Calculated properties

| crystal | case | method | remark | log10 of the reactive sticking probability at 300 °C, assuming no blocking by the layer |
|---|---|---|---|---|
| loss of one Cl atom from adsorbed MoCl₅ to the Mo(110) surface, leaving MoCl₄* and Cl*, at a hydrogen precoverage of 10.7 atoms per nm² | slab area 1.12 × 10⁻¹⁴ cm² per cell | harmonic transition-state theory on rev-vdW-DF2 | this method missed its lab check on clean surfaces' barriers; the saddle has no imaginary mode on a rigid slab; the layer rearranges into a higher form than its reference, and a lower one may exist; may be too fast, as any rise to the separated fragments isn't counted | 0.0 |